{"compound": "gaseous Ti(NEt2)4", "system": "name: tetrakis(diethylamido)titanium", "method": "binary-encounter-Bethe (BEB) theory on G0W0 levels//ωB97X-D3(BJ)", "remark": "not checked against measurements", "total electron impact ionisation cross-section at 8 eV [Å²]": 0.234, "total electron impact ionisation cross-section at 10 eV [Å²]": 1.72, "total electron impact ionisation cross-section at 12 eV [Å²]": 3.81, "total electron impact ionisation cross-section at 15 eV [Å²]": 10.5, "total electron impact ionisation cross-section at 20 eV [Å²]": 24.7, "total electron impact ionisation cross-section at 30 eV [Å²]": 45.0}
{"compound": "gaseous Au(CO)", "system": "name: carbonylgold", "method": "binary-encounter-Bethe (BEB) theory on G0W0 levels//ωB97X-D3(BJ)", "remark": "not checked against measurements", "total electron impact ionisation cross-section at 8 eV [Å²]": 0.0384, "total electron impact ionisation cross-section at 10 eV [Å²]": 0.327, "total electron impact ionisation cross-section at 12 eV [Å²]": 0.833, "total electron impact ionisation cross-section at 15 eV [Å²]": 2.10, "total electron impact ionisation cross-section at 20 eV [Å²]": 4.08, "total electron impact ionisation cross-section at 30 eV [Å²]": 6.92}
{"compound": "gaseous Cr(acac)2", "system": "name: bis(acetylacetonato)chromium", "method": "binary-encounter-Bethe (BEB) theory on G0W0 levels//ωB97X-D3(BJ)", "remark": "not checked against measurements", "total electron impact ionisation cross-section at 8 eV [Å²]": 0.0237, "total electron impact ionisation cross-section at 10 eV [Å²]": 0.725, "total electron impact ionisation cross-section at 12 eV [Å²]": 2.09, "total electron impact ionisation cross-section at 15 eV [Å²]": 5.17, "total electron impact ionisation cross-section at 20 eV [Å²]": 12.7, "total electron impact ionisation cross-section at 30 eV [Å²]": 23.8}
{"compound": "gaseous RuF(CO)4", "system": "name: tetracarbonylfluororuthenium", "method": "binary-encounter-Bethe (BEB) theory on G0W0 levels//ωB97X-D3(BJ)", "remark": "not checked against measurements", "total electron impact ionisation cross-section at 8 eV [Å²]": 0.00926, "total electron impact ionisation cross-section at 10 eV [Å²]": 0.175, "total electron impact ionisation cross-section at 12 eV [Å²]": 0.731, "total electron impact ionisation cross-section at 15 eV [Å²]": 1.92, "total electron impact ionisation cross-section at 20 eV [Å²]": 4.87, "total electron impact ionisation cross-section at 30 eV [Å²]": 10.6}